Computed values

Q: What does HSE06 give for a Ga dangling bond (two As and one O neighbours) near the interface of Al2O3 on Ga-terminated GaAs(001) (0.8 Å into the GaAs from interface 1, the upper cation-terminated (001) face of GaAs against Al2O3, total charge 0, reaction: Ga-H + H′2 → Ga-H′ + HH′) (remark: one path at one site in one model; the start was held apart, and is no minimum; a doubtful saddle; no saddle lies above both ends; not checked against measurements)?
A: The Ea,fwd is 0.00 eV.

Q: What does RPBE give for host Zn-O bond close to the interface of an amorphous Al2O3 film on amorphous InGaZn4O7 (0.2 Å into the amorphous Al2O3 from interface 1, total charge 0, reaction: Zn-O + H2 → Zn-H + H-O) (remark: one path at one site in one model; not checked against measurements)?
A: The Ea,fwd is 1.48 eV, the activation energy for the reverse reaction, Ea,r is 0.25 eV and the reaction energy ΔEr (EFS − EIS) is 1.24 eV.

Task: estimate the RPBE result for host Ga-O bond close to the interface of an amorphous HfO2 film on amorphous InGaZn4O7 (2.1 Å into the amorphous InGaZn4O7 from interface 1, total charge 0, reaction: Ga-O + H2 → Ga-H + H-O) (remark: one path at one site in one model; not checked against measurements).
Answer: Ea,fwd 0.22 eV

Q: What does RPBE give for oxygen vacancy near the a-Al2O3/a-InGaZnO4 interface (5.1 Å into the amorphous Al2O3 from interface 2, total charge 0, reaction: the O vacancy + H2 → 2 H on its cations) (remark: one path at one site in one model; not checked against measurements)?
A: The Ea,fwd is 0.65 eV, the activation energy for the reverse reaction, Ea,r is 1.53 eV and the reaction energy ΔEr (EFS − EIS) is -0.88 eV.

Q: What does HISS give for a (Ga2Al)≡N• dangling bond near the Si3N4/polar Al0.25Ga0.75N interfaces (1.0 Å into the Al0.25Ga0.75N from interface 2, the N face, (000-1), of Al0.25Ga0.75N against Si3N4, total charge 0, reaction: N-H + H′2 → N-H′ + HH′) (remark: one path at one site in one model; an end point may not be fully relaxed; more than one step, with one saddle converged; not checked against measurements)?
A: The Ea,fwd is 1.68 eV.

Q: What does r2SCAN+rVV10 give for an As• defect bonded to one each of Al, Ga and In near the Al2O3/In0.5Ga0.5As(001) (As-terminated) interface (1.0 Å into the In0.5Ga0.5As from interface 2, the lower As-terminated (001) face of In0.5Ga0.5As against Al2O3, total charge 0, reaction: As-H + H2O → As-OH + H2) (remark: one path at one site in one model; an end point may not be fully relaxed; more than one step, with one saddle converged; the path dips below its start; not checked against measurements)?
A: The Ea,fwd is 1.12 eV.

Task: estimate the r2SCAN result for nitrogen vacancy near the Si2N2O/Si(001) interface (1.4 Å into the amorphous Si2N2O from interface 1, total charge +1, reaction: among the atoms of the N vacancy + H2, a step that breaks N-Si, Si-Si and H-H and forms Si-H and Si-H) (remark: one path at one site in one model; a more direct path may be much lower; not checked against measurements).
Answer: Ea,fwd 0.95 eV and activation energy for the reverse reaction, Ea,r 1.20 eV

Q: What does r2SCAN give for a Si dangling bond (backed by two Ge and one O) near the interface of HfO2/SiO2 on Si0.75Ge0.25(001) strained to Si (0.4 Å into the Si0.75Ge0.25 from interface 4, the lower (001) face of Si0.75Ge0.25 against SiO2, total charge +1, reaction: Si-H + H in a bond of the channel → bare Si + H2) (remark: one path at one site in one model; the same calculation in HSE06 missed its lab check)?
A: The Ea,fwd is 1.22 eV, the activation energy for the reverse reaction, Ea,r is 0.85 eV and the reaction energy ΔEr (EFS − EIS) is 0.37 eV.